First-principles data

## S2Se2SnW (Cm)
HSE06 results
remark: doubtful: it includes the strain energy of another functional's geometry
formation enthalpy: -0.2 eV per atom

## Cd4Hg2STe5 (P3m1)
Stillinger-Weber (force field) results
lowest zone-centre optic mode frequency (negative when imaginary): 23.33 cm⁻¹

## In2TaTi3 (P4/mmm), at 5 GPa
HSE06 results
electronic density of states near the Fermi level (within about 0.2 eV): 0.327 states/eV per atom

## HfTiZn (P4/nmm)
HSE06 results
cell volume per atom: 18 Å³ per atom

## Cd2O4SnZn (Imma)
LDA results
remark: doubtful: it includes the strain energy of another functional's geometry
formation enthalpy: -1.1 eV per atom

## Al2PSb (Pmc2_1), at 6 GPa
PET-MAD-S 1.6 (machine-learned potential) results
cell volume per atom: 23 Å³ per atom

## CdInGaSe2Te2 (C2)
PBEsol results
bulk elastic modulus: 30 GPa

## LaN2Rh2Sr (P-4m2)
PBEsol results
bulk elastic modulus: 121 GPa